With ωB97M-V/SMD//B3LYP-D4, we obtain for Ge–N bond cleavage in GeF3-NH2 (a cluster model of an oxidized germanium nitride surface) by OH⁻ in aqueous solution (3 additional explicit water molecules, 1 M etchant, associative mechanism) (remark: this method missed its lab check) a third-intermediate (adduct) electronic energy relative to the reactants at infinite separation of -224.0 kJ mol⁻¹, a relative electronic energy of TS4 (Ge–N bond breaking, separated reactants set to zero) of -167.9 kJ mol⁻¹ and an electronic energy of the product complex relative to the isolated reactants of -190.1 kJ mol⁻¹.